DFT results

Calculations on Cr-doped polar orthorhombic Hf0.5Zr0.5O2 (Pca2₁) with Cr on 12.5% of cation sites and charge-compensating vacancies on 3.12% of O sites (0 GPa, one Hf14Zr14Cr4O62 quasirandom supercell, spatially uniform +P to −P switching, tetragonal pathway) with r2SCAN+rVV10 (remark: not checked against measurements; the tetragonal structure is distorted) yield an energy of the switched state referenced to the as-built state, dopants staying on the same sites of 17.9 meV per formula unit and a switched charge density along c divided by two (P_s) of 43.3 μC/cm2.
With LDA, we obtain for the polar Pca2₁ phase of ZrO2 with 3.12 cat.% Mg and 3.12 cat.% Mo (no applied stress, Zr30MgMoO64 quasirandom supercell (one configuration), homogeneous reversal via polar-spacer layer interchange) (remark: not checked against measurements) an energy of the switched state referenced to the as-built state, dopants staying on the same sites of -1.0 meV per formula unit and a switched charge density along c divided by two (P_s) of 55.8 μC/cm2.